Calculated properties

## monoclinic Si₃Ge₂C (space group Pm, No. 6)
GGA-PBE results
E_form: 0.30 eV per atom

## rhombohedral LiNO₃ (space group R3̄c, No. 167)
GGA-PBEsol results
static dielectric constant: 7.0

## Sb4SSe2Te3, Br substituting for Se (6-fold site) in a sheet, 1 in 4
r²SCAN results
unit-cell parameter a: 4.306 angstrom
length of lattice vector b: 7.209 angstrom
separation of the outermost nuclei along the surface normal: 7.049 angstrom
avg. dopant–NN distance (6 neighbors): 3.149 angstrom
change in the in-plane area per atom: 3.740 %

## orthorhombic WPt (space group Pmma, No. 51), (001) facet, d_slab = 10.0 Å
r²SCAN results
electronic density of states near the Fermi level (within about 0.2 eV): 0.781 states/eV per atom

## Au (space group Fm-3m), (111) surface, 4.7 Å film
GGA-PBE results
remark: doubtful: it includes the strain energy of another functional's geometry
surface energy γ: 0.60 J/m^2
experiment: Au (Fm-3m): mean surface energy 1.39 J/m² (at the melting point)

## monoclinic Cs₂NaLiH₄O₄ (space group Cm, No. 8)
GGA-PBE results
electron effective mass: 0.50 m_e

## YScN2 (space group P4/mmm)
PET-OMat-S+D3(BJ) (machine-learned potential) results
Voigt–Reuss–Hill shear modulus: 138.1 GPa
VRH-averaged elastic modulus E: 327.8 GPa
C11: 356.4 GPa
C12: 85.09 GPa
C13: 80.19 GPa
C33: 367.6 GPa

## bcc Fe
GGA-PBE results
electronic density of states near the Fermi level (within about 0.4 eV): 0.934 states/eV per atom
spin polarization near the Fermi level: 30.84 %
Voigt–Reuss–Hill shear modulus: 82.62 GPa
C11: 275.0 GPa
largest atomic spin magnetic moment: 2.196 μB
Poisson's ratio (Voigt–Reuss–Hill average): 0.309
experiment: shear modulus 82 GPa (α bcc), C11 237 GPa (α, bcc, single crystal, 298 K), ordered moment 2.22 μB (bcc, for Fe, polarised neutron diffraction), Poisson's ratio 0.28 (α, 293 K)